Relaxed structures from a DFT study of Cd on Si's site at the 90° Shockley partial in Si (Fd-3m)

They can include metastable forms and reference structures, such as a clean host or a free molecule. Learned potentials proposed many of the starting structures, and made any amorphous part.

The defect in the dipole's cell (CdSi575, charge -2), relaxed in r2SCAN:
576
Lattice="18.8433 -18.9121 -0.0004 21.0148 18.9121 -0.0003 0 0 15.3992" pbc="T T T"
Si 16.459 -12.99 0.034
Si 23.086 -12.993 0.041
Si 18.673 -12.203 0.031
Si 25.258 -12.16 0.037
Si 11.931 -9.85 0.024
Si 7.474 -6.655 0.043
Si 9.705 -5.787 0.041
Si 30.728 3.377 0.042
Si 30.719 5.794 0.033
Si 32.95 6.663 0.036
Si 26.255 9.059 0.003
Si 28.495 9.86 0.026
Si 15.161 12.174 0.018
Si 21.752 12.21 0.027
Si 17.337 13.003 0.025
Si 23.967 13 0.04
Si 21.009 -16.152 0.086
Si 16.554 -15.35 0.067
Si 9.695 -3.372 0.063
Si 31.812 -2.93 0.063
Si 5.066 -2.749 0.096
Si 37.946 -0.391 0.139
Si 35.358 2.759 0.072
Si 8.649 2.897 0.127
Si 4.341 3.567 0.093
Si 17.234 15.356 0.067
Si 23.869 15.359 0.076
Si 19.413 16.161 0.074
Si 4.743 -0.392 0.242
Si 2.489 0.403 0.16
Si 35.687 0.399 0.17
Si 31.41 -0.645 0.367
Si 9.091 0.618 0.528
Si 29.242 -0.634 1.337
Si 11.359 0.627 1.425
Si 15.743 -0.397 1.7
Si 26.451 -3.568 1.83
Si 13.149 -3.472 1.824
Si 19.912 -3.539 1.842
Si 28.671 -2.874 1.762
Si 15.449 -2.742 1.825
Si 22.151 -2.736 1.846
Si 22.479 -0.389 1.804
Si 18.002 0.394 1.772
Si 24.782 0.359 1.828
Si 18.291 2.744 1.825
Si 11.778 2.909 1.786
Si 20.53 3.546 1.846
Si 13.992 3.595 1.807
Si 14.055 5.934 1.846
Si 15.299 -9.835 1.922
Si 21.952 -9.843 1.92
Si 28.521 -9.793 1.874
Si 17.53 -9.053 1.915
Si 24.148 -9.034 1.912
Si 30.727 -6.769 1.878
Si 17.565 -6.69 1.878
Si 24.175 -6.69 1.878
Si 13.086 -5.852 1.876
Si 19.798 -5.9 1.876
Si 26.38 -5.908 1.856
Si 25.027 2.721 1.872
Si 27.331 3.468 1.901
Si 27.349 5.85 1.891
Si 20.636 5.907 1.875
Si 16.261 6.704 1.866
Si 22.871 6.696 1.889
Si 9.688 6.802 1.865
Si 16.281 9.048 1.9
Si 29.613 9.037 1.949
Si 22.9 9.061 1.918
Si 11.902 9.823 1.876
Si 25.131 9.85 1.931
Si 18.478 9.854 1.911
Si 18.439 12.208 1.944
Si 17.698 -16.14 1.999
Si 19.895 -15.349 2.003
Si 13.098 -13.011 1.966
Si 19.79 -12.993 1.962
Si 15.323 -12.207 1.953
Si 21.988 -12.198 1.96
Si 10.818 -9.02 1.95
Si 10.828 -6.618 1.953
Si 32.913 -5.976 1.954
Si 6.317 -5.886 1.974
Si 32.85 -3.645 2.01
Si 6.244 -3.514 2.01
Si 34.984 -2.754 2.002
Si 8.465 -2.649 2.023
Si 39.041 0.413 2.049
Si 31.957 2.674 1.996
Si 5.44 2.768 2.03
Si 34.18 3.526 1.987
Si 7.569 3.661 2.038
Si 7.51 5.993 1.969
Si 29.606 6.637 1.952
Si 25.104 12.22 1.961
Si 20.638 13.002 1.956
Si 20.534 15.358 1.992
Si 22.731 16.152 2.006
Si 1.425 -0.397 2.075
Si 34.648 -0.4 2.129
Si 5.806 0.421 2.196
Si 32.368 0.326 2.252
Si 8.086 -0.312 2.385
Si 12.374 -0.305 3.421
Cd 28.406 0.253 3.587
Si 14.666 0.404 3.598
Si 12.025 -2.646 3.74
Si 25.873 -0.487 3.74
Si 19.092 -0.399 3.696
Si 21.351 0.401 3.708
Si 15 2.748 3.724
Si 10.775 3.758 3.736
Si 18.639 -9.846 3.845
Si 25.229 -9.821 3.843
Si 20.851 -9.056 3.84
Si 14.184 -9.029 3.844
Si 27.424 -9.038 3.801
Si 14.208 -6.654 3.806
Si 20.882 -6.702 3.805
Si 27.424 -6.716 3.791
Si 29.631 -6.003 3.792
Si 16.46 -5.895 3.797
Si 23.093 -5.907 3.802
Si 29.613 -3.686 3.765
Si 23.201 -3.562 3.771
Si 16.559 -3.535 3.755
Si 25.409 -2.771 3.762
Si 18.819 -2.749 3.759
Si 21.625 2.753 3.763
Si 28.511 2.766 3.84
Si 17.223 3.539 3.751
Si 23.891 3.536 3.775
Si 17.327 5.896 3.788
Si 23.982 5.902 3.807
Si 10.781 6.062 3.776
Si 13 6.74 3.776
Si 19.543 6.698 3.801
Si 26.236 6.674 3.819
Si 13.001 9.061 3.795
Si 19.572 9.057 3.833
Si 26.257 9.055 3.85
Si 15.2 9.834 3.83
Si 21.788 9.85 3.846
Si 21.009 -16.151 3.938
Si 16.558 -15.346 3.918
Si 16.461 -12.988 3.884
Si 23.086 -12.991 3.892
Si 18.673 -12.204 3.882
Si 25.258 -12.155 3.888
Si 11.951 -9.819 3.874
Si 7.475 -6.655 3.894
Si 9.706 -5.787 3.892
Si 9.695 -3.371 3.913
Si 31.747 -2.843 3.926
Si 5.066 -2.748 3.947
Si 35.364 2.765 3.922
Si 30.781 3.482 3.902
Si 4.342 3.568 3.944
Si 30.767 5.859 3.884
Si 32.982 6.71 3.888
Si 28.496 9.859 3.876
Si 15.166 12.167 3.868
Si 21.752 12.211 3.878
Si 17.341 13.002 3.873
Si 23.967 13.001 3.89
Si 17.243 15.354 3.914
Si 23.869 15.36 3.927
Si 19.421 16.161 3.921
Si 37.99 -0.388 3.976
Si 2.484 0.403 4.018
Si 35.758 0.417 4.002
Si 8.649 2.896 3.976
Si 4.74 -0.392 4.096
Si 31.266 -0.545 4.197
Si 9.091 0.618 4.378
Si 11.359 0.627 5.275
Si 15.746 -0.397 5.545
Si 22.411 -0.385 5.637
Si 18.009 0.392 5.612
Si 24.672 0.376 5.574
Si 11.778 2.909 5.635
Si 28.521 -9.795 5.721
Si 30.729 -6.774 5.715
Si 17.562 -6.691 5.728
Si 24.17 -6.694 5.734
Si 13.087 -5.852 5.727
Si 19.793 -5.901 5.724
Si 26.377 -5.916 5.723
Si 26.437 -3.576 5.701
Si 13.15 -3.472 5.674
Si 19.903 -3.542 5.69
Si 28.662 -2.896 5.742
Si 15.451 -2.742 5.673
Si 22.137 -2.739 5.685
Si 18.292 2.742 5.671
Si 25.002 2.733 5.686
Si 20.531 3.545 5.687
Si 27.295 3.53 5.702
Si 13.993 3.594 5.656
Si 14.056 5.932 5.695
Si 20.637 5.905 5.721
Si 16.262 6.703 5.717
Si 22.871 6.696 5.733
Si 9.688 6.801 5.713
Si 11.903 9.819 5.715
Si 13.102 -13.01 5.815
Si 19.788 -12.995 5.814
Si 15.326 -12.205 5.806
Si 21.985 -12.2 5.811
Si 15.299 -9.835 5.773
Si 21.949 -9.846 5.771
Si 17.529 -9.054 5.766
Si 10.818 -9.019 5.802
Si 24.145 -9.037 5.766
Si 10.829 -6.617 5.806
Si 32.909 -5.964 5.786
Si 6.318 -5.886 5.825
Si 32.839 -3.631 5.828
Si 34.982 -2.752 5.836
Si 31.975 2.67 5.831
Si 34.187 3.529 5.844
Si 27.333 5.892 5.762
Si 7.51 5.992 5.819
Si 29.602 6.642 5.798
Si 16.281 9.048 5.751
Si 29.612 9.041 5.804
Si 22.901 9.06 5.766
Si 25.132 9.849 5.778
Si 18.478 9.854 5.761
Si 18.438 12.209 5.796
Si 25.105 12.219 5.809
Si 20.637 13.003 5.807
Si 20.533 15.36 5.844
Si 17.695 -16.142 5.851
Si 19.892 -15.351 5.855
Si 6.244 -3.514 5.861
Si 8.466 -2.649 5.874
Si 1.416 -0.398 5.937
Si 34.69 -0.393 5.914
Si 39.026 0.41 5.918
Si 5.44 2.768 5.88
Si 7.569 3.66 5.888
Si 22.73 16.153 5.858
Si 29.412 -0.686 6.026
Si 32.43 0.319 6.029
Si 5.806 0.421 6.048
Si 8.086 -0.312 6.236
Si 12.377 -0.305 7.27
Si 14.671 0.403 7.446
Si 25.653 -0.394 7.535
Si 27.887 0.35 7.467
Si 27.417 -6.746 7.646
Si 16.451 -5.905 7.648
Si 16.551 -3.541 7.606
Si 23.189 -3.536 7.621
Si 18.811 -2.754 7.61
Si 25.405 -2.748 7.616
Si 12.026 -2.646 7.59
Si 19.073 -0.401 7.55
Si 21.323 0.404 7.56
Si 15.003 2.745 7.572
Si 28.365 2.676 7.633
Si 21.616 2.756 7.611
Si 17.226 3.535 7.599
Si 23.884 3.538 7.61
Si 10.777 3.757 7.586
Si 17.329 5.892 7.635
Si 10.783 6.062 7.625
Si 13.002 6.74 7.623
Si 19.544 6.696 7.649
Si 13.002 9.061 7.641
Si 16.458 -12.992 7.736
Si 23.083 -12.997 7.742
Si 18.672 -12.205 7.733
Si 25.255 -12.166 7.739
Si 11.928 -9.855 7.724
Si 18.639 -9.845 7.696
Si 25.223 -9.834 7.695
Si 14.167 -9.052 7.694
Si 20.852 -9.053 7.691
Si 27.418 -9.061 7.653
Si 7.474 -6.652 7.747
Si 14.197 -6.67 7.657
Si 20.882 -6.695 7.655
Si 29.643 -6.1 7.66
Si 23.093 -5.892 7.652
Si 9.706 -5.785 7.743
Si 29.645 -3.811 7.652
Si 30.717 3.363 7.731
Si 30.713 5.785 7.726
Si 23.977 5.906 7.655
Si 26.223 6.702 7.68
Si 32.945 6.656 7.735
Si 19.573 9.056 7.682
Si 26.25 9.074 7.71
Si 15.196 9.844 7.676
Si 21.788 9.849 7.694
Si 28.495 9.863 7.729
Si 15.158 12.182 7.711
Si 21.753 12.21 7.727
Si 17.335 13.006 7.722
Si 23.968 13 7.739
Si 21.006 -16.155 7.789
Si 16.554 -15.351 7.771
Si 9.696 -3.37 7.764
Si 31.757 -2.889 7.761
Si 5.067 -2.748 7.798
Si 37.94 -0.392 7.839
Si 35.36 2.757 7.775
Si 8.65 2.896 7.826
Si 4.339 3.564 7.795
Si 17.231 15.359 7.76
Si 23.87 15.359 7.776
Si 19.411 16.161 7.771
Si 31.2 -0.608 7.872
Si 4.74 -0.393 7.948
Si 2.483 0.401 7.872
Si 35.684 0.399 7.869
Si 9.093 0.617 8.228
Si 11.363 0.627 9.124
Si 28.988 -0.569 9.285
Si 15.743 -0.397 9.399
Si 26.42 -3.596 9.541
Si 13.148 -3.475 9.524
Si 19.893 -3.545 9.543
Si 28.619 -2.875 9.512
Si 15.448 -2.743 9.524
Si 22.125 -2.74 9.543
Si 22.369 -0.386 9.498
Si 18.003 0.393 9.47
Si 24.609 0.408 9.475
Si 18.29 2.742 9.524
Si 24.96 2.752 9.55
Si 11.78 2.908 9.485
Si 20.528 3.546 9.54
Si 13.997 3.591 9.505
Si 14.059 5.929 9.541
Si 21.944 -9.85 9.621
Si 15.29 -9.847 9.623
Si 28.522 -9.804 9.573
Si 17.522 -9.061 9.615
Si 24.139 -9.045 9.615
Si 30.745 -6.815 9.582
Si 17.556 -6.697 9.578
Si 24.157 -6.702 9.581
Si 32.909 -5.964 9.641
Si 13.084 -5.856 9.577
Si 19.787 -5.905 9.576
Si 26.359 -5.932 9.564
Si 27.26 3.495 9.563
Si 20.634 5.907 9.573
Si 27.329 5.873 9.598
Si 29.595 6.62 9.647
Si 16.264 6.701 9.563
Si 22.868 6.696 9.584
Si 9.689 6.793 9.564
Si 16.282 9.045 9.593
Si 22.898 9.061 9.617
Si 11.912 9.788 9.577
Si 18.479 9.853 9.609
Si 25.126 9.859 9.636
Si 18.438 12.208 9.641
Si 17.693 -16.145 9.702
Si 19.89 -15.354 9.706
Si 13.082 -13.036 9.663
Si 19.786 -12.998 9.664
Si 15.31 -12.22 9.654
Si 21.983 -12.204 9.661
Si 10.813 -9.029 9.651
Si 10.826 -6.623 9.655
Si 6.317 -5.884 9.676
Si 32.844 -3.624 9.685
Si 6.244 -3.513 9.712
Si 34.979 -2.746 9.69
Si 8.466 -2.649 9.724
Si 31.929 2.631 9.677
Si 5.44 2.766 9.73
Si 34.156 3.499 9.686
Si 7.569 3.657 9.739
Si 7.51 5.987 9.669
Si 29.609 9.028 9.651
Si 25.102 12.226 9.664
Si 20.637 13.002 9.655
Si 20.531 15.358 9.69
Si 22.728 16.152 9.706
Si 1.406 -0.401 9.786
Si 34.563 -0.401 9.788
Si 32.216 0.254 9.834
Si 39.011 0.405 9.764
Si 5.808 0.42 9.898
Si 8.088 -0.312 10.086
Si 12.378 -0.305 11.122
Si 27.922 0.307 11.194
Si 14.671 0.404 11.301
Si 29.63 -3.755 11.44
Si 12.025 -2.647 11.44
Si 19.07 -0.401 11.41
Si 25.668 -0.393 11.383
Si 21.318 0.407 11.433
Si 15.003 2.748 11.425
Si 10.777 3.754 11.436
Si 18.636 -9.847 11.545
Si 25.225 -9.83 11.543
Si 14.165 -9.055 11.543
Si 20.85 -9.054 11.54
Si 27.422 -9.056 11.5
Si 14.196 -6.673 11.506
Si 20.88 -6.696 11.506
Si 27.42 -6.738 11.487
Si 29.637 -6.059 11.479
Si 16.449 -5.906 11.498
Si 23.092 -5.893 11.502
Si 16.549 -3.543 11.457
Si 23.191 -3.537 11.472
Si 18.808 -2.754 11.464
Si 25.408 -2.746 11.457
Si 28.365 2.642 11.476
Si 21.607 2.758 11.47
Si 17.227 3.537 11.453
Si 23.868 3.547 11.482
Si 17.327 5.895 11.488
Si 23.97 5.91 11.511
Si 10.784 6.058 11.476
Si 13.007 6.724 11.476
Si 19.543 6.696 11.503
Si 26.223 6.683 11.526
Si 13.011 9.038 11.496
Si 19.57 9.056 11.533
Si 15.202 9.831 11.522
Si 21.787 9.847 11.547
Si 21.007 -16.154 11.638
Si 16.546 -15.356 11.617
Si 16.452 -12.995 11.584
Si 23.084 -12.996 11.592
Si 18.667 -12.207 11.582
Si 25.256 -12.163 11.588
Si 11.926 -9.859 11.573
Si 7.474 -6.657 11.594
Si 9.705 -5.789 11.591
Si 9.696 -3.373 11.613
Si 31.758 -2.884 11.626
Si 5.064 -2.748 11.647
Si 35.348 2.75 11.618
Si 30.714 3.354 11.584
Si 4.34 3.564 11.644
Si 30.71 5.776 11.581
Si 32.941 6.651 11.584
Si 26.252 9.062 11.554
Si 28.494 9.856 11.576
Si 15.169 12.165 11.552
Si 21.75 12.209 11.578
Si 17.34 13.003 11.57
Si 23.964 13.003 11.592
Si 17.24 15.357 11.604
Si 23.865 15.361 11.628
Si 19.416 16.161 11.619
Si 37.926 -0.394 11.684
Si 2.48 0.4 11.718
Si 35.658 0.391 11.701
Si 8.65 2.894 11.676
Si 4.738 -0.393 11.796
Si 31.26 -0.601 11.908
Si 9.095 0.617 12.078
Si 29.035 -0.609 12.976
Si 11.361 0.627 12.975
Si 15.746 -0.397 13.254
Si 18.008 0.393 13.332
Si 24.647 0.403 13.339
Si 11.779 2.908 13.336
Si 28.523 -9.802 13.42
Si 30.742 -6.804 13.403
Si 17.558 -6.695 13.428
Si 24.166 -6.695 13.429
Si 13.084 -5.856 13.426
Si 19.79 -5.903 13.426
Si 26.372 -5.924 13.409
Si 26.437 -3.586 13.381
Si 13.148 -3.475 13.374
Si 19.897 -3.544 13.394
Si 28.654 -2.899 13.353
Si 15.449 -2.743 13.376
Si 22.131 -2.738 13.394
Si 22.394 -0.386 13.357
Si 18.292 2.742 13.379
Si 24.971 2.749 13.405
Si 20.532 3.544 13.403
Si 27.272 3.485 13.414
Si 13.995 3.593 13.359
Si 14.057 5.93 13.401
Si 20.635 5.905 13.427
Si 27.333 5.864 13.445
Si 16.261 6.705 13.417
Si 22.871 6.692 13.445
Si 9.689 6.795 13.413
Si 16.28 9.05 13.449
Si 11.909 9.796 13.411
Si 17.691 -16.145 13.548
Si 13.089 -13.023 13.514
Si 19.787 -12.997 13.512
Si 15.315 -12.214 13.504
Si 21.984 -12.201 13.51
Si 15.293 -9.843 13.472
Si 21.948 -9.847 13.469
Si 17.524 -9.058 13.465
Si 10.813 -9.029 13.5
Si 24.144 -9.039 13.463
Si 10.826 -6.623 13.504
Si 32.921 -5.994 13.481
Si 6.317 -5.886 13.523
Si 32.865 -3.668 13.522
Si 34.989 -2.764 13.538
Si 31.951 2.65 13.54
Si 34.173 3.515 13.536
Si 7.511 5.989 13.518
Si 29.595 6.623 13.499
Si 29.609 9.029 13.501
Si 22.9 9.058 13.471
Si 18.477 9.855 13.461
Si 25.129 9.851 13.482
Si 18.436 12.21 13.494
Si 25.103 12.221 13.51
Si 20.635 13.003 13.506
Si 20.528 15.36 13.542
Si 19.889 -15.353 13.553
Si 6.244 -3.514 13.559
Si 8.466 -2.649 13.572
Si 1.405 -0.399 13.632
Si 39.007 0.406 13.606
Si 5.441 2.767 13.579
Si 7.569 3.658 13.588
Si 22.726 16.154 13.558
Si 34.617 -0.413 13.658
Si 5.81 0.421 13.744
Si 32.334 0.298 13.77
Si 8.088 -0.312 13.934
Si 12.374 -0.305 14.971
Si 28.086 0.3 14.987
Si 14.666 0.403 15.15
Si 25.784 -0.395 15.215
Si 27.424 -9.049 15.348
Si 27.43 -6.73 15.335
Si 29.655 -6.07 15.317
Si 16.453 -5.903 15.348
Si 23.103 -5.886 15.35
Si 29.669 -3.773 15.287
Si 16.553 -3.54 15.308
Si 23.209 -3.529 15.318
Si 18.815 -2.752 15.316
Si 25.432 -2.738 15.299
Si 12.024 -2.647 15.29
Si 19.091 -0.401 15.266
Si 21.352 0.399 15.297
Si 28.401 2.647 15.324
Si 15.001 2.746 15.276
Si 21.627 2.752 15.327
Si 17.223 3.538 15.303
Si 10.776 3.758 15.286
Si 17.327 5.896 15.338
Si 10.782 6.063 15.327
Si 13 6.744 15.328
Si 12.999 9.066 15.349
Si 18.641 -9.843 15.394
Si 25.229 -9.827 15.391
Si 14.169 -9.049 15.393
Si 20.855 -9.049 15.389
Si 14.199 -6.668 15.356
Si 20.889 -6.69 15.354
Si 23.898 3.527 15.354
Si 23.982 5.897 15.368
Si 19.542 6.698 15.353
Si 26.233 6.679 15.378
Si 19.572 9.057 15.383
Si 15.197 9.84 15.38
Si 21.787 9.85 15.396
